Simulation summary

According to rev-vdW-DF2, the band of the bend of SiH bonded to Si (mixed with the bend of SiH bonded to three Si; one mode per cell) at the reacting site after the step SiH2CH3* → SiH* + CH4(g) (at two bonded surface atoms (Si-SiH2CH3 and Si-H)) on otherwise H-covered Si(110) (1.3 nm² cell) (remark: the product may have lower forms) has a harmonic wavenumber of 601 cm-1.